DFT results

| Compound | Space group | System | Method | Result |
|---|---|---|---|---|
| MgHf2O5 | #63 | -1.6% [010] uniaxial strain | r2SCAN meta-GGA | largest Hf–ligand distance in the first coordination shell 2.222 Å; average Poisson strain 0.487 % |
| hafnium zirconate (HfZrO4) | #59 | - | DFT-LDA | largest Hf–ligand distance in the first coordination shell 2.312 Å |